DFT results

## B3 ZnO, (110)-plane biaxial strain: -1.6%
PBEsol results
strain-induced change in total energy: 4.669 meV atom⁻¹
mean in-plane stress σ_∥ (positive = tensile): -3.275 GPa

## NiAu3 [P4/mmm], -3% biaxial strain in the (001) plane
EAM (force field) results
strain-induced change in total energy: 8.530 meV atom⁻¹
mean in-plane stress σ_∥ (positive = tensile): -3.252 GPa

## B1 Hf3 N2 [Immm], -2.25% equibiaxial strain in (001), other strain components zero
CHGNet 0.3.0 (machine-learned potential) results
strain-induced change in total energy: 25.39 meV atom⁻¹
mean in-plane stress σ_∥ (positive = tensile): -14.77 GPa

## CaMgO2 [Pmmn], +2.4% biaxial strain in the (001) plane, other dimensions held
rigid-ion Morse (force field) results
strain-induced change in total energy: 12.20 meV atom⁻¹
mean in-plane stress σ_∥ (positive = tensile): 6.584 GPa

## Ag5 Ba2 La1 S1 Se5 [Cm], (010)-plane biaxial strain: +0.5%
r²SCAN results
strain-induced change in total energy: 0.342 meV atom⁻¹
mean in-plane stress σ_∥ (positive = tensile): 0.415 GPa

## rock-salt PbSe [Fm-3m], +3.6% shear strain between [001] and [110]
SCAN results
strain-induced change in total energy: 2.163 meV atom⁻¹
shear stress τ: 0.660 GPa

## ordered Si0.5Sn0.5 [P6_3mc], (0001)-plane biaxial strain: +2%
r²SCAN results
strain-induced change in total energy: 9.871 meV atom⁻¹
mean in-plane stress σ_∥ (positive = tensile): 2.803 GPa

## Ba1 F6 Sn1 [Fm-3m], (001)-plane biaxial strain: +1.6%
r²SCAN results
strain-induced change in total energy: 4.155 meV atom⁻¹
mean in-plane stress σ_∥ (positive = tensile): 1.655 GPa

## NiAs-type MgSe [P6_3/mmc], (0001)-plane biaxial strain: +2%
PBEsol results
strain-induced change in total energy: 6.192 meV atom⁻¹
mean in-plane stress σ_∥ (positive = tensile): 2.756 GPa

## Cl6 Cs1 Sn1 Y1 [P312], (0001)-plane biaxial strain: -0.75%
PET-OMAD-S (machine-learned potential) results
strain-induced change in total energy: 0.342 meV atom⁻¹
mean in-plane stress σ_∥ (positive = tensile): -0.190 GPa

## ordered ZnS0.8Te0.2 [P3m1], [1-100] axis strained uniaxially by -2%
Stillinger-Weber (force field) results
strain-induced change in total energy: 3.345 meV atom⁻¹
σ (uniaxial, tension positive): -2.401 GPa

## As2 Nb5 P4 Ta1 [Imm2], (001)-plane biaxial strain: -1%
PET-OMAD-S (machine-learned potential) results
strain-induced change in total energy: 3.106 meV atom⁻¹
mean in-plane stress σ_∥ (positive = tensile): -3.103 GPa

## Se2 Te1 [C2/m], [001] axis strained uniaxially by +1%
optPBE-vdW results
strain-induced change in total energy: 0.349 meV atom⁻¹
σ (uniaxial, tension positive): 0.381 GPa

## ordered Mg0.75Hg0.25S [P-43m], -2.25% strain along [001], no Poisson relaxation
PET-OMAD-S (machine-learned potential) results
strain-induced change in total energy: 2.558 meV atom⁻¹
σ (uniaxial, tension positive): -1.589 GPa

## KZrF5 [Immm], -1.5% biaxial strain in the (001) plane
r²SCAN results
strain-induced change in total energy: 3.354 meV atom⁻¹
mean in-plane stress σ_∥ (positive = tensile): -1.859 GPa

## Ba3V2O8 [R-3m], -0.75% uniaxial strain along [1-100]
PBEsol results
strain-induced change in total energy: 0.217 meV atom⁻¹
σ (uniaxial, tension positive): -0.600 GPa

## cristobalite-type AlPO4 [I-4], (001)-plane biaxial strain: -2%
PBEsol results
strain-induced change in total energy: 1.441 meV atom⁻¹
mean in-plane stress σ_∥ (positive = tensile): -0.646 GPa

## plattnerite (PbO2), +2.4% equibiaxial strain in (100), other strain components zero
r²SCAN results
strain-induced change in total energy: 16.47 meV atom⁻¹
mean in-plane stress σ_∥ (positive = tensile): 7.353 GPa

## Al3 Cu1 Ga1 In1 O8 [R3m], (0001)-plane biaxial strain: -1%
PET-MAD-S 1.6 (machine-learned potential) results
strain-induced change in total energy: 2.050 meV atom⁻¹
mean in-plane stress σ_∥ (positive = tensile): -3.366 GPa

## Au2 Pd3 Zr1 [Cmmm], (001)-plane biaxial strain: +2%
EAM (force field) results
strain-induced change in total energy: 1.587 meV atom⁻¹
mean in-plane stress σ_∥ (positive = tensile): 0.679 GPa

## NbIr3 [Pm-3m], +3% uniaxial strain along [110], other dimensions held
PET-MAD-S 1.6 (machine-learned potential) results
strain-induced change in total energy: 21.36 meV atom⁻¹
σ (uniaxial, tension positive): 14.45 GPa

## Bi5 O12 Sb1 W1 [P1], (010)-plane biaxial strain: +3%
r²SCAN results
strain-induced change in total energy: 8.491 meV atom⁻¹
mean in-plane stress σ_∥ (positive = tensile): 2.662 GPa

## orthorhombic Bi2SiO5 [Cmc2_1], [100] axis strained uniaxially by -1%
PET-OMAD-S+D3(BJ) (machine-learned potential) results
strain-induced change in total energy: 0.407 meV atom⁻¹
σ (uniaxial, tension positive): -0.966 GPa

## ordered Sn0.25Si0.75 [Pmmn], -2.25% equibiaxial strain in (010), other strain components zero
PBEsol results
strain-induced change in total energy: 14.62 meV atom⁻¹
mean in-plane stress σ_∥ (positive = tensile): -4.566 GPa

## Ba2Te2SeS [P1], +2.4% biaxial strain in the (001) plane, other dimensions held
vdW-DF results
strain-induced change in total energy: 8.621 meV atom⁻¹
mean in-plane stress σ_∥ (positive = tensile): 1.370 GPa

## BaAg2TiF8 [P2/m], -0.75% biaxial strain in the (100) plane
PBEsol+U results
strain-induced change in total energy: 0.534 meV atom⁻¹
mean in-plane stress σ_∥ (positive = tensile): -0.746 GPa

## NaLi2AcP2 [P-3m1], -4.5% biaxial strain in the (0001) plane
LDA results
strain-induced change in total energy: 35.03 meV atom⁻¹
mean in-plane stress σ_∥ (positive = tensile): -6.806 GPa

## Ag4 In3 La2 Zn1 [Amm2], [100]–[010] shear strain: +4.5%
PET-OMAD-S (machine-learned potential) results
strain-induced change in total energy: 2.699 meV atom⁻¹
shear stress τ: 0.834 GPa

## MgCdS2 [R3m], +1.5% biaxial strain in the (0001) plane
r²SCAN results
strain-induced change in total energy: 3.213 meV atom⁻¹
mean in-plane stress σ_∥ (positive = tensile): 1.548 GPa

## Al2 Te5 [Cmc2_1], (001)-plane biaxial strain: -1%
r²SCAN+D3(BJ) results
strain-induced change in total energy: 1.181 meV atom⁻¹
mean in-plane stress σ_∥ (positive = tensile): -0.587 GPa

## ordered Sn0.4Ge0.6S0.4Te0.6 [Cm], [100] axis strained uniaxially by +0.5%
PBEsol results
strain-induced change in total energy: 0.084 meV atom⁻¹
σ (uniaxial, tension positive): 0.211 GPa

## Cd1 O8 Sn3 Zn1 [Cm], +1.5% strain along [010], no Poisson relaxation
r²SCAN results
strain-induced change in total energy: 2.603 meV atom⁻¹
σ (uniaxial, tension positive): 4.220 GPa